First-principles data

RuZn2 (P4/mmm); HSE06; elastic stiffness coefficient c44: 60.81 GPa; Poisson's ratio (Voigt–Reuss–Hill average): 0.312; longitudinal wave velocity of the polycrystalline aggregate: 4.996 km s⁻¹; polycrystalline transverse sound velocity: 2.610 km s⁻¹; Debye temperature ΘD from the average sound velocity: 336.7 K
LaMgAg2In2 (P-3m1); r2SCAN+SOC; atomic volume: 24 A^3/atom
Zr2PdP3 (P-4m2); PBEsol; bulk elastic modulus: 149 GPa
3R-NbS2 (R3m); rVV10; average DOS within approximately ±0.4 eV of the Fermi level: 0.738 states/eV per atom; highest Γ-point phonon frequency of the simulation cell: 370.7 1/cm
Sr3V2O8 (R-3m), +3% biaxial strain in the (10-10) plane, other dimensions held; r2SCAN; frequency of the lowest Γ-point optical mode (negative values denote imaginary frequencies): -79.61 1/cm; relative permittivity εr (electronic contribution, averaged over directions): 3.481; long-wavelength index of refraction (isotropic average): 1.866
BaGe3Si (I4mm); HSE06; average DOS within approximately ±0.2 eV of the Fermi level: 0.388 states/eV per atom
Mg2RhAlIn2 (C2/m); r2SCAN; atomic volume: 20 A^3/atom
Bi4Se3STe2 (Pm); SevenNet-l3i5+D3(BJ) (machine-learned potential); modulus of rigidity (Hill average): 13.33 GPa; E_VRH: 34.40 GPa; highest Γ-point phonon frequency of the simulation cell: 211.9 1/cm; energy relative to the composition-weighted average of Bi2Se2Te and Bi2S2Te in their R-3m forms: 1.062 meV per atom; Poisson's ratio (Voigt–Reuss–Hill average): 0.290
ordered GaP0.6Sb0.4 (I-4m2); mTASK; calculated minimum direct band gap: 1.210 eV
Cs4TlCl5 (I4); LDA (remark: doubtful); hole effective mass mh* harmonically averaged over directions: 1.607 m_e
HgHfPd (P4/nmm); r2SCAN (remark: doubtful); unit-cell edge length c: 10.06 angstrom; Hg-site bond length averaged over the 14 nearest neighbours: 3.173 angstrom
ZrMoCN (P-6); BEEF-vdW; average DOS within approximately ±0.4 eV of the Fermi level: 0.470 states/eV per atom